1. Si(100)-(2×1), with one H on each dimer atom, then modified (added HCl: 0.8 per nm²), recoil ejection of Cl from the surface, kick along the outward normal to the Cl atom, which has 1 Cl-Si bond to the surface and is outermost, 1.18 nm² cell at 0 K: r²SCAN molecular dynamics (remark: this method missed its lab check on differences between elements' cohesive energies; from the kinematics of one elastic head-on hit from behind, so not a sputtering threshold) minimum He ion energy to give the threshold recoil 13.5 eV, minimum Ne ion energy to give the threshold recoil 5.33 eV, minimum Ar ion energy to give the threshold recoil 4.95 eV, minimum Kr ion energy to give the threshold recoil 5.90 eV, minimum Xe ion energy to give the threshold recoil 7.36 eV, minimum electron energy to give the threshold recoil 74.2 keV
2. Al-Ta co-doped Pbcn HfO₂ (12.5 cat.% Al, 12.5 cat.% Ta), stress-free, one quasi-random Hf24Al4Ta4O64 cell: r²SCAN+rVV10 effective coordination number of O 2.8, mean bond length of O 2.042 Å
3. a 2-atom Rh cluster on monolayer WS2, unreacted with the surface: r²SCAN+rVV10 (remark: this method missed its lab check) energy of the heaped or upright form less the flat-lying form 1.51 eV
4. GaP, Cl atom occupying a P lattice site (Cl_P), charge +2, no free-carrier scattering, 1e20 defects/cm³: HSE06 (partly with r²SCAN force constants) + T-matrix and Boltzmann transport (remark: the same calculation in r2SCAN missed its lab check on dopants that give free carriers; the defect's scattering is probably a little low) reduction of the lattice thermal conductivity at 300 K 68 %, added thermal resistivity at 300 K 18 m K/kW